Within optB86b-vdW on r2SCAN geometries, Co diffusing by the vacancy mechanism in ZrC (zirconium(IV) carbide) [Fm-3m] (on the C sublattice, in a pair with one C vacancy) (remark: not checked against measurements; activation energies built on it missed their lab check) is found to have a migration energy for three-dimensional diffusion of 2.14 eV and a peak energy of the highest impurity–vacancy exchange step, measured from the most strongly bound impurity–vacancy pair of 0.56 eV.
diffusion of the interstitial C along the coincidence interface of Al3Sc(111) with Ti(0001) (commensurate 1:4 supercell, rotated 0°, with Ti strained -1.6%/-1.6%) was studied in r2SCAN meta-GGA (remark: this method missed its lab check; an idealized interface; the defect probably lies lower away from the interface), where its ΔE_m ([10-1]) equals 1.18 eV, its ΔE_m ([-12-1]) equals 1.18 eV, its lowest activation energy for migration along the boundary minus that in the bulk equals -0.80 eV and its migration barrier in the easiest direction minus the bulk's, plus the segregation energy equals -2.23 eV.
Within DFT (PBEsol), diffusion of O-site S via O vacancies in α-quartz germanium(IV) oxide (path: the lowest for long-range travel along one line, charge +2) (remark: not checked against measurements) is found to have a migration energy barrier of 2.73 eV.
Mn diffusing by the vacancy mechanism in Ta2AlC [P63/mmc] (on the Al sublattice, in a pair with one Al vacancy) was studied in r2SCAN meta-GGA (remark: not checked against measurements; activation energies built on it missed their lab check), where its migration barrier within the (001) plane equals 0.90 eV and its peak energy of the highest impurity–vacancy exchange step, measured from the most strongly bound impurity–vacancy pair equals 0.90 eV.
Within optB86b-vdW on r2SCAN geometries, Cr diffusing by the vacancy mechanism in NbSi2 (niobium disilicide) [P6222] (on the Nb sublattice, in a pair with one Nb vacancy) (remark: not checked against measurements; an upper bound; activation energies built on it missed their lab check) is found to have a migration barrier E_m (∥ [010]) of 4.76 eV, an upper bound on the 3D migration barrier of 4.88 eV and a peak energy of the highest impurity–vacancy exchange step, measured from the most strongly bound impurity–vacancy pair of 4.76 eV.
Within optB86b-vdW on r2SCAN geometries, Re diffusing by the vacancy mechanism in MoP (molybdenum monophosphide) [P-6m2] (on the Mo sublattice, in a pair with one Mo vacancy) (remark: not checked against measurements; activation energies built on it missed their lab check) is found to have a migration barrier within the (001) plane of 3.94 eV, an upper bound on the 3D migration barrier of 5.60 eV and a peak energy of the highest impurity–vacancy exchange step, measured from the most strongly bound impurity–vacancy pair of 3.93 eV.
V migration by the vacancy mechanism in RuSi [Pm-3m] (on Si's site, paired with a vacancy of Si) was studied in RPBE on r2SCAN geometries (remark: not checked against measurements; a moment differs between the k-meshes; activation energies built on it missed their lab check), where its migration energy for three-dimensional diffusion equals 3.56 eV.
Au diffusing by the vacancy mechanism in RhSi (rhodium monosilicide) [Pnma] (substitutional on the Si site, paired with a Si vacancy, b < a < c setting) was studied in r2SCAN meta-GGA (remark: not checked against measurements; activation energies built on it missed their lab check), where its migration barrier E_m (∥ [010]) equals 0.87 eV, its upper bound on the 3D migration barrier equals 2.05 eV and its peak energy of the highest impurity–vacancy exchange step, measured from the most strongly bound impurity–vacancy pair equals 0.21 eV.